First-principles data

HSE06 predicts that CuAu-I InAlAs₂ has a net spin moment of 0.0 μ_B/atom.